[r2SCAN-D4/SMD//B3LYP-D4 with no outer waters] the aqueous equilibrium [Y(H2O)8]³⁺ + H3SiO4⁻ ⇌ [Y(H3SiO4)(H2O)7]²⁺ + H2O, ligand, in any protonation state: silicate (remark: the same calculation in ωB97M-V/SMD missed its lab check; the method's mean absolute error on like measurements is 8.8 log units): log₁₀ K_bind (25 °C) = 12.7
[LDA] perovskite-type SmAlO3, stress-free Pnma structure, pseudocubic axes a ≤ b ≤ c, single domain, 0 K, constant strain: lowest principal value of the static dielectric constant κ = 17.4, principal static dielectric constant ε_2 (ε_1 ≤ ε_2 ≤ ε_3) = 17.9, largest principal static dielectric constant = 20.1
[RPBE] isolated Ru adatom at the A-type step (square microfacet) of Ru(0001), with every third edge site occupied by In (remark: the adatom is metastable, as it's lower once it enters or rearranges the surface; the added element's arrangement is assumed): energy change for attachment to the step from the lower terrace, relative to the terrace site = -0.970 eV
[one-shot HSE06 on r2SCAN+rVV10 orbitals and geometries] unsupported ultrathin film of rutile-phase SnO2 (P42/mnm) consisting of 6 cation planes parallel to (101), 1 O_ads (peroxide)/27 Å² on each face (remark: not checked against measurements): E_surf (mean of both faces, relative to the crystal and free O2 at 0 K) = 2.19 J/m², energy relative to bulk rutile (P42/mnm) and isolated O2 at 0 K = 619.6 meV per cation, reaction energy per O added to the bare film as a peroxide from O2 (negative if favourable) = 0.934 eV, ionisation potential shift relative to the clean slab (measured from the bulk valence band maximum, averaged over the two faces) = 0.86 eV
[ωB97M-V//ωB97X-D3(BJ)] gas-phase dissociative electron attachment e⁻ + PH2(OtBu) → PH2 + OtBu⁻ (remark: not checked against measurements): thermodynamic threshold energy at 0 K = 1.61 eV
[RPBE//rev-vdW-DF2] bond scission of adsorbed SiH3SiH2 that gives SiH3* and SiH2* on the Si-terminated (110) surface of Mo5Si3: activation energy (E_a) relative to the adsorbed reactant state = 0.68 eV
[HSE06 on r2SCAN geometries] In-Ga-Zn oxide (amorphous, 5:1:6 metal atomic ratio), In atom (bonded to 6 O at 2.09 to 2.32 Å), quenched sample no. 1, free of defects (remark: such values missed their lab check, which had only other elements; a learned potential made the glass): ¹¹⁵In C_Q = 196 MHz
[scalar-relativistic r2SCAN] an isolated pair of neutral Al and Si atoms, lowest electronic state found, positive if the Si end is positive: dipole moment at a separation of 0.125 Å = 0.59 D, dipole moment at a separation of 0.15 Å = 0.73 D, dipole moment at a separation of 0.2 Å = 0.77 D, dipole moment at a separation of 0.25 Å = 0.78 D, dipole moment at a separation of 0.3 Å = 0.69 D, dipole moment at a separation of 0.35 Å = 0.35 D
[PBEsol ΔSCF on r2SCAN+rVV10 geometries] amorphous InGaZnO4 with 6.9 OH groups/nm², N atom (bonded to 2 C and Si; accepting an H bond from O) of intact adsorbed SiH(NMe2)3, surface coverage 0.86 nm⁻² (remark: not checked against measurements; one small patch, and a learned potential made the glass; the surface is metastable, as it has a lower form; at best metastable, as a reacted form is lower): chemical shift ΔE_b of the N 1s core level relative to N with 2 C and one Si as bonded neighbours in an isolated HSi(NMe2)3 molecule = -0.52 eV
[r2SCAN+rVV10] (101)-oriented α-cristobalite SiO2 with a single-silanol surface concentration of 4.9 × 10¹⁴ cm⁻², C atom (in a molecule with no bond to the surface; bonded to 3 H and N; one of 4 alike) of intact adsorbed SiMe2(NMe2)2, surface coverage 0.61 nm⁻²: minimum bond distance r_min(C–H) = 1.09 Å, max. C-H bond distance = 1.10 Å, bonded C–N distance = 1.45 Å, vertical distance above the highest heavy atom of the adsorbate-free surface = 2.1 Å
[PBEsol] clean, 2×1-reconstructed (001) face of silicon, band of the Ge-P stretch of PH2 bonded to Ge (one mode per cell) at the reacting site after the step PH3(g) → PH2* + H* (at the two atoms of one dimer (bare Ge and bare Ge)), simulation cell of 2.4 nm² (remark: not checked against measurements; the product may have lower forms): IR intensity per cell with the field normal to the surface = 0.9 km/mol
[r2SCAN+rVV10] hydroxylated m-ZrO2(-111) with 4.5 bridging OH/nm², reaction OH* + BuSH → SBu* + H2O (BuSH = butanethiol), supercell area of 1.33 nm² (remark: not checked against measurements): adsorbed-product state energy with respect to the isolated reactants = -1.27 eV, reaction energy including product desorption, relative to the separated reactants = -0.15 eV, product desorption energy = 1.13 eV
[r2SCAN+rVV10//rev-vdW-DF2] CCCC adsorbed on the Si-terminated NbSi2(10-12) surface (remark: the same calculation in rev-vdW-DF2 missed its lab check): E_f (vs. CH4(g), H2(g)) = 6.22 eV
[r2SCAN] Cd (P63/mmc), shear displacement of 1/3[-1-123] across the (11-22) slip plane (remark: not checked against measurements): unstable stacking fault energy γ_usf with relaxation only normal to the slip plane = 427 mJ/m², fractional slip displacement at the energy maximum, relaxed only along the plane normal = 0.71, τ_max (relaxed only along the normal) = 4.86 GPa
[LDA] antipolar orthorhombic (Pbca) Hf0.5Zr0.5O2 with Al on 12.5% of the cation sites and Ta on 12.5% of the cation sites, stress-free, one quasi-random Hf12Zr12Al4Ta4O64 cell (remark: not checked against measurements): energy difference from the polar Pca2_1 phase, E − E(Pca2_1) = 11.2 meV per formula unit
[rev-vdW-DF2] decomposition of surface-bound SiH3N(CH3)2 to surface-bound SiH2N(CH3)2 and hydrogen adatom on Mo(110) (remark: this method missed its lab check; it probably has a faster way to split): activation energy (E_a) relative to the adsorbed reactant state = 0.04 eV, E_a,app (from the gas-phase reactant) = -2.96 eV
[HISS] Si on C's site near the interface of SiO2 on the polar faces of 4H-SiC, 3.0 Å into the 4H-SiC from interface 2, the C face, (000-1), of 4H-SiC against SiO2, at a site bonded to 4 Si (remark: one site in one model; shallow levels aren't counted; includes a wider rearrangement of the stack): most stable defect charge state at the valence-band edge of 4H-SiC = 2 e, equilibrium charge state at E_F = E_C in 4H-SiC = -2 e
[HSE06 at r2SCAN's lattice] hafnon (HfSiO4), nitrogen dopant on an oxygen site paired with hydrogen in an interstitial position, charge +2, C1 symmetry, local vibrational mode: the 2nd highest of 4, a bend or wag of H across its bond to N: harmonic vibrational wavenumber = 1461 cm-1
[ωB97M-V/SMD//B3LYP-D4] Zr-O bond breaking by HCl(aq) in ZrO2 modeled as a Zr(OH)3-OZr(OH)3 cluster, pathway with the new ligand coordinating to the metal first, 3 additional explicit waters, preformed etchant complex at 1 mol/L (remark: this method missed its lab check; includes the metal's uptake of water; the metal may hold too few waters; forms with a further bridge, which can be much lower, were left out): electronic energy of the entrance-channel complex relative to the separated-reactant asymptote = -178.9 kJ mol⁻¹, relative electronic energy of TS1 (Zr–Cl bond forming, separated reactants = 0) = -160.6 kJ mol⁻¹, electronic energy of the uncleaved intermediate with a new non-water group attached to the metal, relative to the sum of the isolated reactant energies = -188.7 kJ mol⁻¹, electronic energy ΔE of the second TS (rupture of the Zr–O bond) measured from the separated reactants = -137.3 kJ mol⁻¹, E_elec(PC) rel. to isolated reactants = -148.5 kJ mol⁻¹
[ωB97M-V/C-PCM//B3LYP-D4] H3PO4-mediated splitting of the Hf–O bond in the Hf(OH)3-OSi(OH)3 cluster model of hafnium silicate in aqueous media, 3 extra explicit H2O, [etchant] = 1 M, incoming ligand coordinates to the metal first (remark: this method missed its lab check; the metal has fewer neighbors than in many solids, so may react far more easily than its film; the metal may hold too few waters; ωB97M-V's barriers on metals are below measured ones; forms with a further bridge, which can be much lower, were left out): ΔG‡(25 °C, largest rise from reactants or any earlier minimum, incl. off-path) = 54.8 kJ mol⁻¹, log10 of the Eyring rate constant per bond (s⁻¹) at 25 °C and 1 M etchant = 3.2
[RPBE + defect scattering theory] Mo3Si (Pm-3n), substitutional B (B_Mo) in the off-centre configuration (remark: not checked against measurements; another form has nearly the same energy): residual resistivity increase per at.% of defects, dilute limit = 15.3 μΩ cm per at.%
[PBE0-D3(BJ)//ωB97X-D3(BJ)] gas-phase ion-pair dissociation e⁻ + NH2Br → NHBr⁺ + H⁻ + e⁻ (remark: not checked against measurements; a ground state's spin is unsure): thermodynamic threshold energy at 0 K = 13.33 eV
[ωB97X-D3(BJ)] vapor-phase oxidative addition (OA) step Ni(CO)3 + NH3 → NiH(NH2)(CO)3 (remark: a species has a lower, rearranged form): entropy change of the reaction at 298 K and 1 bar = -132.2 J/(mol K), reaction zero-point energy change ΔE_ZPE = -1.9 kJ mol⁻¹
[rev-vdW-DF2//r2SCAN+rVV10] amorphous HfO2 with 6.7 OH per nm², inhibitor layer of iodoethane (bound by EtI → C2H5* + I*), 1.19 nm² cell (remark: r2SCAN+rVV10 missed its lab check on layers' densities and losses; one patch of a glass that a learned potential made): saturated surface coverage, with filling stopped when sites run out or the energy gain per further molecule is more than 0.5 eV below that of the first = 1.7 molecules per nm²